Simulation summary

hybrid DFT (HSE06) predicts that Al on Zn's site in Zn3Se2S [Cc] (site 4a at 0.0 0.24 0.51) has an ε(+/0) − E_v of 2.65 eV and a donor ionization energy (+/0) of 0.03 eV.
hybrid DFT (HSE06) predicts that a vanadium atom occupying a nickel lattice site in CdI2-type nickel(IV) oxide has an ε(+/0) − E_v of 1.22 eV, a donor ionization energy (+/0) of 1.26 eV, an acceptor ionization energy (0/−) of 2.32 eV and an E_c − ε(0/−) of 0.17 eV.
DFT (r2SCAN) predicts that chalcopyrite copper thiogallate has a nearest-neighbour bond length d(Cu–S) of 2.29 Å and a nearest-neighbour bond length d(Ga–S) of 2.29 Å.
DFT (r2SCAN) predicts that the (100) surface of Sc4Cu3Ag [P4/mmm] (ending in 3 Cu (out of Cu3Ag) over 4 Sc) has an E_vac − E_F of 4.09 eV.